orthorhombic HfTi$_5$Ga$_6$ in Immm, #71, neutral Ga-site vacancy (next to 4 Ga, 2 Hf and 6 Ti), pure-element reservoirs, 36-atom supercell by r²SCAN+SOC (remark: doubtful: it includes the strain energy of another functional's geometry) -> ΔE$_f$ 2.4 eV
rhombohedral Mn$_4$GeS$_8$ in R$\bar{3}$m, #166, neutral Ge interstitial, pure-element reservoirs, 26-atom supercell by r²SCAN+rVV10 -> ΔE$_f$ 0.1 eV
Mg2Hf2Zr in I4/mmm, neutral Mg vacancy, 25-atom cell, from the pure elements by r²SCAN+SOC (remark: doubtful: it includes the strain energy of another functional's geometry) -> ΔE$_f$ 1.5 eV
tetragonal Ba$_3$Sc$_2$O$_7$ in I4/mmm, #139, neutral Ba interstitial, pure-element reservoirs, 24-atom supercell by hybrid DFT (HSE06) (remark: doubtful: it includes the strain energy of another functional's geometry) -> ΔE$_f$ -3.8 eV